{"compound": "Ge(001)-(2×1)-Cl surface", "system": "reaction SiH2(g) + Cl* → SiH2Cl* (insertion in a surface bond) at a surface Sn atom next to Ge, in-plane supercell area 2.56 nm²", "method": "r2SCAN+rVV10", "interatomic distance of the newly created Si-Sn bond in the reaction product [Å]": 2.60, "interatomic distance of the newly created Si-Cl bond in the reaction product [Å]": 2.04}